1. trigonal Li3YAs2 (11-20) surface in P-3m1, no. 164, thickness t = 12.6 Å: r2SCAN+SOC CBM depth below vacuum 2.98 eV